Simulation summary

According to PBE0, monoclinic In6AlGa3P4As6 (Pm, No. 6) (remark: doubtful: it includes the strain energy of another functional's geometry) has a ΔH_mix relative to In3Ga2P2As3 (R3m) and In3Al2P2As3 (R3m) of -2.086 meV atom⁻¹.
According to LDA, monoclinic In6Al3GaP4As6 (Pm, No. 6) (remark: doubtful: it includes the strain energy of another functional's geometry) has a ΔH_mix relative to In3Ga2P2As3 (R3m) and In3Al2P2As3 (R3m) of -2.818 meV atom⁻¹.